B2GP-PLYP-D3(BJ)//ωB97X-D3(BJ) predicts that the gas-phase dissociative ionization e⁻ + AlCl2(Me-amd) → AlCl2 + Me-amd⁺ (rearranged) + 2 e⁻ (Me-amd: N,N'-dimethylacetamidinato) (remark: not checked against measurements) has a reaction threshold energy from thermochemistry at 0 K of 13.53 eV.
DFT-r2SCAN gives an O atom (bonded to 2 In and 1 Ga; 2.76 Å from the defect) at an O vacancy holding one H (charge -1; as H on metal; the missing O was bonded to 2 In, 1 Ga and 1 Zn; nearest metals In at 1.9 Å, Ga at 1.9 Å, Zn at 2.0 Å, In at 2.7 Å and Ga at 3.6 Å) in amorphous InGaZnO4 (cooled at 270 K/ps) (remark: such values missed their lab check; a learned potential made the glass; it may ionize in a larger cell; metals trap two of the electrons, and in HSE06 such forms are almost never as stable as charge +1) a ¹⁷O quadrupole coupling constant (C_Q) of 6.50 MHz and a quadrupolar asymmetry parameter ηQ of 0.11.
r2SCAN+rVV10 gives the reaction [C6H5N]H* + MoO2Cl2 → [C6H5N]MoO2Cl* + HCl at a full inhibitor layer of aniline (bound by aniline + OH* → C6H6N* + H2O; 3.4 per nm²) on amorphous SiO2 surface with an OH density of 4.1 nm⁻² (1.45 nm² cell) (remark: not checked against measurements; one patch of a glass that a learned potential made; the slab has a lower form) a transition-state level, with the zero of energy at the separated reactants of 1.08 eV, an activation energy from the adsorbed state of 1.68 eV, a ΔE_rxn (separated reactants → adsorbed products) of 0.72 eV and a net reaction energy with reactants and products at infinite separation of 0.64 eV.
scalar-relativistic LDA gives a pair of neutral Te and Tl atoms in vacuum (lowest electronic state found, spin-unrestricted) (remark: unlike r2SCAN's) a number of unpaired electrons (nα − nβ) at r = 0.6 Å of 3.